Rb2SiS3 in C2/m, temperature: 60
functional: Boltzmann equation in r2SCAN
mean lattice thermal conductivity at 60 K by the Boltzmann equation in r2SCAN: 3.26 W/(m K)
lattice thermal conductivity in its worst direction at 60 K by the Boltzmann equation in r2SCAN: 2.50 W/(m K)
ratio of the best direction's lattice thermal conductivity to the worst's at 60 K by the Boltzmann equation in r2SCAN: 1.71
mean width of the phonons, as a share of their frequency, at 60 K by the Boltzmann equation in r2SCAN: 0.97 %
share of the lattice thermal conductivity that is tunnelling between modes at 60 K by the Boltzmann equation in r2SCAN: 1.23 %